First-principles data

PBEsol run on ordered Ga0.5Al0.5BN2(010) surface (Cm), 5.7 Å film finished: electron affinity χ = 2.94 eV
PBEsol run on thorium gallium silicide (ThGaSi) (I-4m2) finished: elastic stiffness coefficient c33 = 157.3 GPa, elastic stiffness coefficient c44 = 59.42 GPa, ν_VRH = 0.297, longitudinal sound velocity vl (polycrystalline) = 4.500 km/s, speed of sound (shear waves, polycrystal) = 2.418 km/s, elastic Debye temperature θD = 292.3 K
PBE0 run on manganese pyrovanadate (Mn2V2O7) (C2/m) finished: magnetization M = 0.91 μB per atom
rev-vdW-DF2 run on ordered AlP0.2As0.8(11-20) surface (R3m), 8.0 Å film (remark: doubtful: it includes the strain energy of another functional's geometry) finished: surface energy γ = 0.90 J m-2
PBE+D3(BJ) run on laitakarite (Bi4Se3) (R-3m) finished: cell length a = 4.276 Å, lattice parameter c = 39.52 Å [expt.: a = 4.27, c = 39.97 Å (laitakarite type)]
SevenNet-0 (machine-learned potential) run on rock-salt ZnO (Fm-3m), neutral O vacancy, 54-atom cell, O-rich finished: ΔEf = 4.49 eV
vdW-DF-cx run on rock-salt lutetium bismuthide(001) surface, 15.3 Å film finished: DOS within ~0.2 eV of EF = 0.147 states/eV per atom
HSE06@PBE run on HfZrO4 (P21/m), neutral Hf vacancy, 24-atom cell finished: calculated max. energy gap near EF = 2.708 eV, calculated E_LUMO − E_HOMO = 2.250 eV, total magnetic moment per cell = 2 μ_B, maximum local spin moment = 0.686 μ_B
WC run on ordered LiTa0.5Nb0.5O3 (R3), point defect V_Nb⁰, 40-atom cell, from the pure elements (remark: doubtful: it includes the strain energy of another functional's geometry) finished: ΔEf = 17.52 eV
AM05 run on tetragonal tungsten disilicide(001) surface, 15.6 Å film finished: DOS within ~0.2 eV of EF = 0.346 states/eV per atom
RPBE run on SrZn2Ag (P4/mmm), (110) surface, 7.3 Å film (remark: doubtful: it includes the strain energy of another functional's geometry) finished: surface energy γ = 0.14 J m-2
PBE+D3(BJ) run on lead tin oxide (PbSn2O3) (P21/m), (010) surface, 7.9 Å film (remark: doubtful: it includes the strain energy of another functional's geometry) finished: surface energy γ = 0.56 J m-2
PBEsol run on ordered Sc0.6Ga0.4N(001) surface (C2/m), 19.7 Å film finished: mean nearest-neighbour (NN) spacing = 2.066 Å, film thickness (nucleus to nucleus) = 18.68 Å, smallest interatomic separation = 1.921 Å
r2SCAN run on strontium copper oxide (SrCu2O2) (I41/amd), point defect N_O, 25% N finished: cell length a = 5.477 Å, lattice parameter c = 9.890 Å, average nearest-neighbor distance at the 2-coordinate dopant site = 1.799 Å, relative change in volume per atom = 1.208 %
SevenNet-l3i5 (machine-learned potential) run on scandium aluminum nitride (Sc2AlN3) (I4/mmm), (001) surface, 13.1 Å film finished: surface energy γ = 0.79 J m-2
PBEsol run on Ga5InP2As4 (Pm), point defect V_As⁰ (site 1 of 4), 24-atom cell, from the pure elements finished: ΔEf = 2.53 eV